| Crystal | Space group | Theory | Remark | Result |
|---|---|---|---|---|
| PuO2(SeO3) | P21/m | r2SCAN+rVV10 | - | m*_e (∥ layers) 14 m_0; electron density-of-states effective mass 14 m_0; conduction-band effective DOS at room temperature 1.4e+21 cm^-3; energy of the next same-spin conduction band above the lowest conduction band 0.00 eV; absolute energy difference between the majority- and minority-spin conduction band edges 0.39 eV; effective hole mass 5.5 m_0 |
| barium gold germanide (Ba2AuGe3) | P-6m2 | r2SCAN | - | Im ε_inter at ħω = 3 eV 11; Im ε_inter at ħω = 5 eV 6.1 |
| NiRh6Ir2 intermetallic | P-1 | r2SCAN | metallic, and in good metals electrons carry most of the heat | bulk modulus divided by modulus of rigidity 2.20; longitudinal sound velocity 5.63 km s⁻¹; S-wave velocity V_S 3.00 km s⁻¹; Debye velocity 3.35 km s⁻¹; Debye temperature 418 K; lower limit of lattice thermal conductivity 1.1 W/m-K |
| Mg2SBr2 | R-3m | HSE06 | - | theoretical VBM–CBM gap 5.03 eV |
| TiCu2 | I4/mmm | r2SCAN | - | dip position in the reflection spectrum 420 nm; R at the reflectance dip 41 % |
| ScPd2AgAl2 intermetallic | P-3m1 | r2SCAN | - | Im ε_inter at ħω = 3 eV 8.7; Im ε_inter at ħω = 5 eV 5.8 |
| CsSnBi intermetallic | P63mc | r2SCAN+rVV10 | - | bulk modulus 22 GPa |
| MgRuTeO6 | P42nm | r2SCAN | - | largest local spin moment inside an integration sphere 1.14 μB; stabilization energy of the best altermagnetic state over the best competing magnetic state -6.0 meV per magnetic atom |
| Ni5Ir intermetallic | P4/mmm | r2SCAN | - | shortest Ni–Ni bond length 2.45 angstrom; shortest Ir–Ir bond length 2.56 angstrom |
| Y6CoRh intermetallic | Pmn21 | r2SCAN | - | local magnetic moment on Rh 0.04 μB |
| InCrSe3 | Cmc21 | r2SCAN+rVV10 shifted to the HSE06 gap | - | theoretical E_onset − E_g 0.39 eV; energy at which direct absorption first reaches 10 per micrometre 2.10 eV; direct-transition absorption coefficient α(589 nm) 11 per μm; ideal solar cell efficiency for a 0.5 μm thick absorber with direct absorption only 21.0 % |
| MnPdCu2 intermetallic | Pmmn | r2SCAN + spin-orbit coupling | - | magnetocrystalline anisotropy coefficient 0.083 MJ/m³; anisotropy energy E_ani 0.027 meV per magnetic atom; anisotropy field 0.21 T; κ (magnetic hardness) 0.33; theoretical limit of the magnetic energy product (BH)_max 129 kJ/m³; magnetic polarization J (spin only) 0.97 T |